1. Co at the Σ5 (310)[001] symmetric tilt grain boundary in fcc Cu, substituting on the most open Cu site, one solute atom per 0.81 nm²: r2SCAN (remark: this method missed its lab check) segregation energy from a substitutional site in bulk Cu (negative if bound) -0.10 eV
2. aqueous conversion of [In(C2H4NO2)2(H2O)2]⁺ (octahedral, singlet, ligand bound by 2 amine N and 2 carboxyl O) to [In(C2H4NO2)(C2H5NO2)(OH)(H2O)2]⁺ (octahedral, singlet, ligand bound by 1 amine N and 2 carboxyl O, protonated at amine N), balanced by liquid water; ligand, in any protonation state: glycinate: PBE0-D3(BJ)/SMD//B3LYP-D4 with no outer waters (remark: not checked against measurements) standard Gibbs energy change at 25 °C 21.2 kJ/mol
3. sublimation Mn2(C4H14NSi2)4(s) → Mn2(C4H14NSi2)4(g) (C4H14NSi2 has SMILES C[SiH](C)[N-][SiH](C)C), molecular crystal, space group P-1, 1 formula unit per primitive cell: r2SCAN+rVV10//rev-vdW-DF2 (remark: the same calculation in rev-vdW-DF2 missed its lab check on differences between like compounds; the crystal's bond lengths may be wrong, to judge by measurements) static sublimation energy (no vibrations) 169.1 kJ/mol, sublimation enthalpy at 298 K (estimated as the static energy minus 2RT) 164.1 kJ/mol
4. Ru(0001) (bare) versus SiOCH, represented by methylated amorphous SiO2 with 2.8 Si–CH3 and 1.4 OH per nm², initial uptake of tricarbonyl(trimethylenemethane)ruthenium after the inhibitor 1-hexyne (100 Pa; a full layer wherever it stays), precursor at 10 Pa: transition-state theory on r2SCAN+rVV10 (no better than guessing on published processes) (remark: this method missed its lab check on sticking probabilities; first steps on ideal surfaces, not a film's selectivity; one patch of a glass that a learned potential made; the slab may have a lower form; this approach missed its lab check on selectivity; uptake on Ru(0001) may be too low; uptake on SiOCH may be too low) log10 of the uptake rate on Ru(0001) over that on SiOCH (150 °C) -85.3